Computed values

crystal  space group  theory  result
monoclinic Li$_{5}$SbO$_{5}$  C2/m, #12  DFT-r2SCAN  number of electrons in occupied 5s states per Sb atom 0.7; DOS-weighted average of E − E$_{VBM}$ over occupied Sb 5s states -7.50 eV; number of electrons in occupied 5p states per Sb atom 1.1; DOS-weighted average of E − E$_{VBM}$ over occupied Sb 5p states -4.23 eV; number of electrons in occupied 2p states per O atom 5.3; DOS-weighted average of E − E$_{VBM}$ over occupied O 2p states -1.83 eV
monoclinic C$_{10}$H$_{10}$Br$_{2}$Cl$_{4}$N$_{2}$O$_{2}$U  C2/m, #12  r2SCAN+rVV10  number of electrons in occupied 5f states per U atom 2.7; DOS-weighted average of E − E$_{VBM}$ over occupied U 5f states -1.35 eV; number of electrons in occupied 2p states per C atom 2.7; DOS-weighted average of E − E$_{VBM}$ over occupied C 2p states -4.83 eV; number of electrons in occupied 2p states per O atom 4.4; DOS-weighted average of E − E$_{VBM}$ over occupied O 2p states -2.23 eV
orthorhombic YPTe  Pnma, #62  DFT-r2SCAN  number of electrons in occupied 4d states per Y atom 2.0; centre of gravity of the occupied Y 4d states with respect to the Fermi energy -3.28 eV; number of electrons in occupied 3p states per P atom 3.5; centre of gravity of the occupied P 3p states with respect to the Fermi energy -3.31 eV; number of electrons in occupied 5s states per Te atom 1.7; centre of gravity of the occupied Te 5s states with respect to the Fermi energy -11.24 eV
monoclinic CsNa$_{2}$Te$_{2}$  P2$_{1}$/m, #11  r2SCAN+rVV10  number of electrons in occupied 5p states per Cs atom 6.0; centre of gravity of the occupied Cs 5p states with respect to the Fermi energy -9.67 eV; number of electrons in occupied 5s states per Te atom 1.8; centre of gravity of the occupied Te 5s states with respect to the Fermi energy -10.84 eV; number of electrons in occupied 5p states per Te atom 5.0; centre of gravity of the occupied Te 5p states with respect to the Fermi energy -2.27 eV
triclinic Zr$_{2}$ON$_{2}$  P1, #1  DFT-r2SCAN  number of electrons in occupied 4d states per Zr atom 1.9; DOS-weighted average of E − E$_{VBM}$ over occupied Zr 4d states -3.18 eV; number of electrons in occupied 2p states per O atom 4.9; DOS-weighted average of E − E$_{VBM}$ over occupied O 2p states -4.01 eV; number of electrons in occupied 2p states per N atom 4.2; DOS-weighted average of E − E$_{VBM}$ over occupied N 2p states -2.07 eV
monoclinic Pb$_{2}$O$_{3}$  P2$_{1}$/c, #14  DFT-r2SCAN  number of electrons in occupied 6s states per Pb atom 1.4; DOS-weighted average of E − E$_{VBM}$ over occupied Pb 6s states -6.38 eV; number of electrons in occupied 6p states per Pb atom 0.9; DOS-weighted average of E − E$_{VBM}$ over occupied Pb 6p states -3.26 eV; number of electrons in occupied 2p states per O atom 4.9; DOS-weighted average of E − E$_{VBM}$ over occupied O 2p states -2.40 eV
HfSnO4  I41/a  DFT-r2SCAN  number of electrons in occupied 5d states per Hf atom 1.6; DOS-weighted average of E − E$_{VBM}$ over occupied Hf 5d states -3.03 eV; number of electrons in occupied 5s states per Sn atom 0.6; DOS-weighted average of E − E$_{VBM}$ over occupied Sn 5s states -6.00 eV; number of electrons in occupied 5p states per Sn atom 0.9; DOS-weighted average of E − E$_{VBM}$ over occupied Sn 5p states -3.61 eV
C15H5NO9Ru3S  P-1  r2SCAN+rVV10  number of electrons in occupied 2p states per C atom 2.4; DOS-weighted average of E − E$_{VBM}$ over occupied C 2p states -5.45 eV; number of electrons in occupied 2p states per O atom 4.4; DOS-weighted average of E − E$_{VBM}$ over occupied O 2p states -6.57 eV; number of electrons in occupied 3p states per S atom 4.5; DOS-weighted average of E − E$_{VBM}$ over occupied S 3p states -2.33 eV
C15H12Cl2N2O2  P-1  r2SCAN+rVV10  number of electrons in occupied 2p states per N atom 3.5; DOS-weighted average of E − E$_{VBM}$ over occupied N 2p states -5.38 eV; number of electrons in occupied 3p states per Cl atom 5.1; DOS-weighted average of E − E$_{VBM}$ over occupied Cl 3p states -3.49 eV
monoclinic Pd$_{2}$As$_{2}$O$_{7}$  C2/m, #12  DFT-r2SCAN  number of electrons in occupied 4d states per Pd atom 8.5; DOS-weighted average of E − E$_{VBM}$ over occupied Pd 4d states -1.52 eV; number of electrons in occupied 4s states per As atom 0.5; DOS-weighted average of E − E$_{VBM}$ over occupied As 4s states -10.25 eV; number of electrons in occupied 4p states per As atom 1.2; DOS-weighted average of E − E$_{VBM}$ over occupied As 4p states -6.38 eV
monoclinic Zn$_{3}$V$_{9}$O$_{16}$  C2, #5  r2SCAN+U  number of electrons in occupied 3d states per Zn atom 9.9; DOS-weighted average of E − E$_{VBM}$ over occupied Zn 3d states -6.50 eV; number of electrons in occupied 3d states per V atom 3.2; DOS-weighted average of E − E$_{VBM}$ over occupied V 3d states -2.72 eV; number of electrons in occupied 2p states per O atom 5.1; DOS-weighted average of E − E$_{VBM}$ over occupied O 2p states -5.12 eV
monoclinic CsRbSiTeSe$_{2}$  C2/m, #12  r2SCAN+rVV10  number of electrons in occupied 5p states per Cs atom 6.0; DOS-weighted average of E − E$_{VBM}$ over occupied Cs 5p states -8.17 eV; number of electrons in occupied 4p states per Rb atom 6.0; DOS-weighted average of E − E$_{VBM}$ over occupied Rb 4p states -10.75 eV; number of electrons in occupied 3p states per Si atom 2.3; number of electrons in occupied 5s states per Te atom 1.8
orthorhombic CH$_{2}$O$_{2}$·HF  Pnma, #62  r2SCAN+rVV10  number of electrons in occupied 2p states per F atom 5.6; DOS-weighted average of E − E$_{VBM}$ over occupied F 2p states -2.36 eV
cubic ordered Hf$_{0.5}$Zr$_{0.5}$Ta$_{2}$  F$\bar{4}$3m, #216  DFT-r2SCAN  number of electrons in occupied 5d states per Hf atom 2.8; centre of gravity of the occupied Hf 5d states with respect to the Fermi energy -1.13 eV; number of electrons in occupied 4d states per Zr atom 2.9; centre of gravity of the occupied Zr 4d states with respect to the Fermi energy -1.09 eV; number of electrons in occupied 5d states per Ta atom 4.1; centre of gravity of the occupied Ta 5d states with respect to the Fermi energy -1.43 eV
monoclinic SrLa$_{5}$Sb$_{6}$  C2/m, #12  r2SCAN+rVV10  number of electrons in occupied 5d states per La atom 2.0; number of electrons in occupied 4f states per La atom 0.1; centre of gravity of the occupied La 4f states with respect to the Fermi energy -0.69 eV; number of electrons in occupied 5s states per Sb atom 1.6; centre of gravity of the occupied Sb 5s states with respect to the Fermi energy -8.00 eV; number of electrons in occupied 5p states per Sb atom 4.0
orthorhombic Sc$_{6}$NiGa$_{5}$  Cmmm, #65  DFT-r2SCAN  number of electrons in occupied 3d states per Sc atom 1.9; centre of gravity of the occupied Sc 3d states with respect to the Fermi energy -2.01 eV; number of electrons in occupied 3d states per Ni atom 8.8; centre of gravity of the occupied Ni 3d states with respect to the Fermi energy -2.17 eV; number of electrons in occupied 4s states per Ga atom 1.2; centre of gravity of the occupied Ga 4s states with respect to the Fermi energy -6.79 eV
orthorhombic YIrH$_{3}$  Cmcm, #63  DFT-r2SCAN  number of electrons in occupied 4d states per Y atom 2.0; centre of gravity of the occupied Y 4d states with respect to the Fermi energy -4.29 eV; number of electrons in occupied 5d states per Ir atom 8.0; centre of gravity of the occupied Ir 5d states with respect to the Fermi energy -3.54 eV; number of electrons in occupied 1s states per H atom 1.1; centre of gravity of the occupied H 1s states with respect to the Fermi energy -6.68 eV
triclinic C$_{10}$H$_{18}$Cu$_{3}$N$_{4}$O$_{16}$P$_{4}$  P$\bar{1}$, #2  r2SCAN+rVV10  number of electrons in occupied 2p states per N atom 3.3; DOS-weighted average of E − E$_{VBM}$ over occupied N 2p states -6.19 eV; number of electrons in occupied 1s states per H atom 0.5; DOS-weighted average of E − E$_{VBM}$ over occupied H 1s states -6.76 eV; number of electrons in occupied 3d states per Cu atom 9.2; DOS-weighted average of E − E$_{VBM}$ over occupied Cu 3d states -1.81 eV
orthorhombic C$_{12}$H$_{6}$N$_{2}$O$_{4}$Pb  Pmn2$_{1}$, #31  r2SCAN+rVV10  number of electrons in occupied 2p states per O atom 4.7; DOS-weighted average of E − E$_{VBM}$ over occupied O 2p states -3.04 eV; number of electrons in occupied 2p states per N atom 3.5; DOS-weighted average of E − E$_{VBM}$ over occupied N 2p states -4.08 eV; number of electrons in occupied 1s states per H atom 0.7; DOS-weighted average of E − E$_{VBM}$ over occupied H 1s states -6.14 eV
orthorhombic CeGdS$_{3}$  Pnma, #62  DFT-r2SCAN  number of electrons in occupied 5d states per Ce atom 1.8; number of electrons in occupied 4f states per Ce atom 1.2; DOS-weighted average of E − E$_{VBM}$ over occupied Ce 4f states -0.36 eV; number of electrons in occupied 5d states per Gd atom 1.8; number of electrons in occupied 4f states per Gd atom 7.1; DOS-weighted average of E − E$_{VBM}$ over occupied Gd 4f states -5.29 eV
SrCa2CrF8  Pmmm  r2SCAN+U  number of electrons in occupied 3d states per Cr atom 4.2; DOS-weighted average of E − E$_{VBM}$ over occupied Cr 3d states -1.37 eV; number of electrons in occupied 2p states per F atom 5.8; DOS-weighted average of E − E$_{VBM}$ over occupied F 2p states -5.49 eV
Ca2YTaO6  Pc  DFT-r2SCAN  number of electrons in occupied 4d states per Y atom 1.2; DOS-weighted average of E − E$_{VBM}$ over occupied Y 4d states -2.21 eV; number of electrons in occupied 5d states per Ta atom 2.3; DOS-weighted average of E − E$_{VBM}$ over occupied Ta 5d states -3.18 eV; number of electrons in occupied 2p states per O atom 5.1; DOS-weighted average of E − E$_{VBM}$ over occupied O 2p states -1.61 eV
tetragonal V$_{2}$MnNiIr$_{2}$Al$_{2}$  P$\bar{4}$m2, #115  DFT-r2SCAN  number of electrons in occupied 5d states per Ir atom 8.1; centre of gravity of the occupied Ir 5d states with respect to the Fermi energy -4.03 eV; number of electrons in occupied 3p states per Al atom 2.6; centre of gravity of the occupied Al 3p states with respect to the Fermi energy -4.31 eV
rhombohedral HfTi$_{6}$Sn$_{4}$  R$\bar{3}$m, #166  DFT-r2SCAN  number of electrons in occupied 5d states per Hf atom 3.1; centre of gravity of the occupied Hf 5d states with respect to the Fermi energy -1.90 eV; number of electrons in occupied 3d states per Ti atom 2.9; centre of gravity of the occupied Ti 3d states with respect to the Fermi energy -1.50 eV; number of electrons in occupied 5s states per Sn atom 1.4; centre of gravity of the occupied Sn 5s states with respect to the Fermi energy -8.06 eV